First-principles data

HSE06 predicts that Bi2InS4Cl (C2/m) has a calculated energy band gap of 2.34 eV.

r2SCAN predicts that Na2FeIO6 (P21/c) has an absolute value of the spin moment μ_S at the Fe site (SOC included) of 3.87 μB.

r2SCAN gives Ta4AlC3 MAX phase an avg. Bader vol. (Ta) of 12.9 Å³, an avg. Bader vol. (Al) of 17.2 Å³ and an avg. Bader vol. (C) of 11.2 Å³.

r2SCAN gives Li7P3S11 (No. 2) an E_hull of 26 meV/atom, an energy of cohesion of 3.53 eV/atom and a density of 1.93 g/cm³.